We ran r2SCAN meta-GGA on ScPtAl (I4mm) and found that its magnetization M is 0.00 μB/atom.

When the (211) facet of Cs₂BaTe₂ (Ibam) is calculated with r2SCAN+rVV10, the E_surf is 0.25 J/m².

We ran r2SCAN+U on Y₃NiO₆ (P2₁/c) and found that its crystal density is 5.58 g/cc and its E_hull (compound itself excluded from the hull) is 120 meV/atom.

We ran r2SCAN+rVV10 on ZrVTe₄ (Pc) (remark: the magnetic order is undecided) and found that its maximum on-site magnetic moment is 2.54 μ_B, its saturation magnetization is 0.20 T, its magnitude of the spin polarisation P at the Fermi energy is 5 % and its magnetic energy difference ΔE = E_other − E_FM (lowest-energy other order) is 0.0 meV per magnetic atom.

When Co₂NiGa₃ (P-3m1) is calculated with r2SCAN meta-GGA, the ΔE_f is -0.25 eV/atom.

We ran PBEsol+DMFT at 600 K with a fixed double counting, paramagnetic on FePd₂Be₃ (P4/mmm) (double counting: fixed, bands: pbesol, kelvin: 600) and found that its paramagnetic DMFT band gap is 0.0 eV, its DMFT mass enhancement is 1.88, its γ per formula unit (DMFT) is 22.5 mJ/(mol K²), its maximum persistent local magnetic moment along one axis in the paramagnetic state (DMFT) is 0.81 μ_B and its largest equal-time local moment ⟨m_z²⟩^(1/2) from dynamical mean-field theory (DMFT) is 1.74 μ_B.

When the (331) facet of Ga₄Bi₃As (P-43m) is calculated with r2SCAN+rVV10, the E_surf is 0.64 J/m².

When LaNiB (Cmce) is calculated with PET-MAD, harmonic, on a structure that the potential relaxed and DFT didn't, the lowest Γ-point optical phonon frequency from a machine-learned potential (negative if imaginary) is 22 cm-1, the highest Γ-point phonon frequency without LO-TO splitting (machine-learning potential) is 645 cm-1, the minimum phonon frequency over cell-doubling q-points with a machine-learned interatomic potential (negative values denote imaginary frequencies) is 20 cm-1, the largest imaginary phonon frequency from a machine-learning potential (given as negative, 0 if none) is 0 cm-1, the phonon ω_max (MLIP) is 646 cm-1 and the first moment of the normalised phonon DOS from a machine-learned potential is 237 cm-1.

We ran r2SCAN meta-GGA on the (211) surface of inverse spinel Mg2TiO4 (Imma) and found that its E_surf is 1.35 J/m².

When Fe₃InN (Pm-3m) is calculated with r2SCAN meta-GGA, the shear modulus G is 78 GPa and the tensile modulus is 201 GPa.

We ran r2SCAN meta-GGA on BaFeSn (P-1) and found that its mean atomic volume is 30.4 A^3/atom.

We ran r2SCAN+rVV10 on Pt₄CuSb₃ (P4/mmm) and found that its magnetization M is 0.00 μB/atom.

When KNiCoTe2 (I-4m2) is calculated with r2SCAN+rVV10, the shear modulus G is 18 GPa and the tensile modulus is 46 GPa.

We ran r2SCAN meta-GGA on the (113) facet of ZrRh₄Ir (P4/mmm) and found that its E_surf is 2.27 J/m².

When Zn₂Co₃O₈ (P6₃mc) is calculated with r2SCAN+U (remark: with a gain too small to trust), the spin-spiral period length 2π/q is 8 Å, the canting angle from collinear alignment of the spin spiral's closest spins that rotate relative to each other is 60 ° and the spin-spiral rotation angle per unit length is 425 ° per nm.

When Cu₃SnO₄ (P1) is calculated with r2SCAN+rVV10, the maximum on-site magnetic moment is 0.60 μ_B, the saturation magnetization is 0.00 T, the magnitude of the spin polarisation P at the Fermi energy is 0.00 % and the magnetic energy difference ΔE = E_other − E_FM (lowest-energy other order) is -55 meV per magnetic atom.